At the r2SCAN+rVV10 level, the WC-terminated W2C(110)/Pt(001) interface shows a separation between the metal and substrate slabs of 1.53 Å.
At the r2SCAN+rVV10 level, the MoO3(100)/Pt(111) interface shows a separation between the metal and substrate slabs of 2.12 Å.
According to r2SCAN+rVV10, the polar orthorhombic hafnia-structured ZrO2(100)/Os(0001) interface has a separation between the metal and substrate slabs of 1.69 Å.
According to r2SCAN+rVV10, the NiSi2(110)/Pt3Sn(111) interface has a separation between the metal and substrate slabs of 2.05 Å.
At the r2SCAN+rVV10 level, Ag(111) on CaSnO3(001) (orthorhombic perovskite structure) shows a separation between the metal and substrate slabs of 2.07 Å.
According to r2SCAN+rVV10, the SrO(110)/Pd(111) interface has a separation between the metal and substrate slabs of 2.37 Å.
At the r2SCAN+rVV10 level, Ru(0001) on LiTaO3(10−10) (lithium niobate structure) shows a separation between the metal and substrate slabs of 2.09 Å.
According to r2SCAN+rVV10, CuAu(101) on HfGeO4(001) (scheelite structure) has a separation between the metal and substrate slabs of 2.16 Å.